Simulation summary

* SiO2(101) surface (α-cristobalite) bearing 4.9 OH/nm² as single silanols, reaction O-Cu(hfac)* + H2O → O-Cu(OH)* + Hhfac (co-reactant's ligand exchange; following O-H* + Cu(hfac)2 → O-Cu(hfac)* + Hhfac; the grafted Cu is bonded to one O of the surface), 1.63 nm² cell: transition-state theory on ωB97M-V//r2SCAN+rVV10 (remark: r2SCAN+rVV10 missed its lab check on barriers; a higher saddle may lie on the way; the products lie above the transition state) log10[k(400 °C)/s⁻¹], starting from the adsorbed state 2.7